Simulation summary

CsLiCdSe$_2$ [I$\bar{4}$m2, No. 119] was studied in PBEsol, where its lowest Γ-point phonon frequency excluding acoustic modes (imaginary reported as negative) equals 49.92 cm^-1, its orientationally averaged electronic relative permittivity ε$_r$,∞ equals 5.373 and its isotropically averaged refractive index n(λ → ∞) equals 2.318.
Within PBEsol, 15R-ZnS [R3m] (-0.8% biaxial strain in the (0001) plane) is found to have a lowest Γ-point phonon frequency excluding acoustic modes (imaginary reported as negative) of 47.97 cm^-1, an orientationally averaged electronic relative permittivity ε$_r$,∞ of 6.043, an isotropically averaged refractive index n(λ → ∞) of 2.458 and a birefringence n$_∥$ − n$_⊥$ relative to the optic axis of 0.034. Experiment gives unstrained ZnS (cubic, F-43m) an electronic permittivity of 5.13. Experiment gives unstrained ZnS (phase not stated) a refractive index of 2.35 (visible to near-IR). Experiment gives unstrained ZnS (wurtzite, P63mc) a size of the birefringence of 0.004 (single crystal, at 1400 nm).
In4GaP3Sb2 [R3m] (+1.6% biaxial strain in the (11-20) plane, other dimensions held) was studied in PET-OMAD-S (machine-learned potential), where its lowest Γ-point phonon frequency excluding acoustic modes (imaginary reported as negative) equals 21.65 cm^-1.
LaHBrI [R3m, No. 160] was studied in vdW-DF-cx, where its lowest Γ-point phonon frequency excluding acoustic modes (imaginary reported as negative) equals 86.87 cm^-1.
Within PET-MAD-S 1.6 (machine-learned potential), ZrNbSi [Ima2] is found to have a lowest Γ-point phonon frequency excluding acoustic modes (imaginary reported as negative) of 143.9 cm^-1.
Ac$_4$N$_2$Se$_3$ [C2/m, No. 12] (at the lattice parameters of Ac$_4$N$_2$S$_3$) was studied in HSE06, where its lowest Γ-point phonon frequency excluding acoustic modes (imaginary reported as negative) equals 56.31 cm^-1.
Within r2SCAN, ordered Cd$_{0.5}$Zn$_{0.5}$Te [Pmc2$_1$, No. 26] (under +4.5% shear between [100] and [001]) is found to have a lowest Γ-point phonon frequency excluding acoustic modes (imaginary reported as negative) of 31.25 cm^-1, an orientationally averaged electronic relative permittivity ε$_r$,∞ of 7.548 and an isotropically averaged refractive index n(λ → ∞) of 2.747.
Within HSE06, AgSbF$_6$ [R$\bar{3}$, No. 148] is found to have a lowest Γ-point phonon frequency excluding acoustic modes (imaginary reported as negative) of 34.24 cm^-1.